Computed values

Task: estimate the HSE12s result for monoclinic InAgTeSe (P2_1) (remark: doubtful: it includes the strain energy of another functional's geometry).
Answer: enthalpy of mixing ΔH_mix from the P21 end members AgInTe2 and AgInSe2 13.18 meV per atom